GaAl5As4Sb2 (P3m1), Pb substituting for Al (site 2 of 5), 1 in 20 by revPBE0 => calculated highest occupied to lowest unoccupied eigenvalue gap 0.000 eV
Sn2PbCdS4 (No. 123) by BLYP => electronic DOS in a window of about ±0.4 eV centered on the Fermi energy 0.151 states/eV per atom
ordered Rb0.5Li0.5HBrCl (No. 5) by AM05 => conduction-band effective mass 0.44 m₀
MgSc2Ru4Al (No. 123), neutral Ru vacancy defect, 32-atom cell by HSE12s => electronic DOS in a window of about ±0.4 eV centered on the Fermi energy 0.595 states/eV per atom
Pb2HfRuO6 (No. 87), neutral O vacancy defect (site 2 of 2), 30-atom cell by r2SCAN+rVV10 => electronic DOS in a window of about ±0.4 eV centered on the Fermi energy 0.215 states/eV per atom, spin polarization near the Fermi level -97.40 %, total spin moment per cell 6 μ_B, highest spin magnetic moment among all atomic sites 1.531 μ_B
Nb5Ga3, (101) film, about 11 Å thick, with W for the outermost Nb by DFT (PBEsol) => average distance from each atom to its closest neighbor 2.625 angstrom, thickness t measured between outermost atomic centres 9.681 angstrom, separation between a replacement atom and the closest atom in the rest of the thin film 2.561 angstrom
LaY4Au5 (P4/mmm), (110) surface, 10.0 Å film by DFT (PBEsol) => specific surface energy 1.03 J m-2
Mg4Zr2AgAu3Ga4 (Pm) by DFT (PBEsol) => heat of formation -0.46 eV/atom
VPt8 (I4/mmm) by MACE-MPA-0 (machine-learned potential) => modulus of rigidity (Hill average) 81.32 GPa, Young's modulus E in the Hill approximation 221.4 GPa, elastic modulus C11 379.0 GPa, elastic modulus C12 191.8 GPa, elastic modulus C13 230.5 GPa, elastic modulus C33 336.3 GPa
Co7Ga (Fm-3m), Si substituting for Ga, 1 in 4 by PBEsol+DMFT => maximum PM-phase persistent d-shell moment 0.748 μ_B, largest instantaneous d-shell magnetic moment 1.624 μ_B
NaScIn2Cl6 (No. 146), Br substituting for Cl (next to 1 Na and 1 Sc), 1 in 18 by DFT (r2SCAN) => calculated maximum gap around the Fermi energy 3.223 eV, calculated highest occupied to lowest unoccupied eigenvalue gap 3.223 eV
(100) HfGeSe surface (No. 129), 7.4 Å film by r2SCAN+D3(BJ)-ATM => IP 4.63 eV
monoclinic LaNbO4, Ir substituting for Nb, 1 in 4 by DFT (r2SCAN) => energy of substitution 9.10 eV
CsCeCuS3 (No. 63), La substituting for Ce, 1 in 6 by hybrid DFT (HSE06) (remark: doubtful: it includes the strain energy of another functional's geometry) => energy of substitution 1.56 eV
Ni3PtPd3Al (No. 15) by DFT (r2SCAN) (remark: doubtful) => total magnetic moment per atom 0.34 Bohr magnetons per atom
Y2Ni4AlSi3 (No. 21), Ge substituting for Si (4-fold site), 1 in 9 by DFT (PBEsol) => energy of substitution 0.32 eV
ScFeSi (No. 129) by hybrid DFT (HSE06) (remark: doubtful: it includes the strain energy of another functional's geometry) => heat of formation -0.32 eV/atom
V5GaGe2 (I4/mcm) by DFT (r2SCAN) => volume 13.6 A^3/atom
D022 VAl3 (No. 139), Si substituting for vanadium, 1 in 9 by rev-vdW-DF2 (remark: doubtful: it includes the strain energy of another functional's geometry) => energy of substitution 3.07 eV
Ti6PtGe2 (No. 189), neutral Pt-on-Ti antisite defect (13-fold site), 27-atom cell by DFT (r2SCAN) => average nearest-neighbor outward relaxation at the defect site -0.017 angstrom, largest host-atom relaxation distance 0.146 angstrom
Pb4SnSSe4 (C2/m), (010) surface, 8.5 Å film by HISS => electron affinity (EA) 3.33 eV
(001) ordered Ge0.5Si0.5O2 surface (No. 113), 16.8 Å film by DFT-LDA => IP 6.62 eV
(001) SrYCuSe3 surface (No. 11), 8.7 Å film by hybrid DFT (HSE06) => calculated Eg (direct) 2.281 eV
FePd5 (No. 65) by hybrid DFT (HSE06) => electronic DOS in a window of about ±0.2 eV centered on the Fermi energy 0.428 states/eV per atom, spin polarization near the Fermi level -60.08 %, highest spin magnetic moment among all atomic sites 3.845 μ_B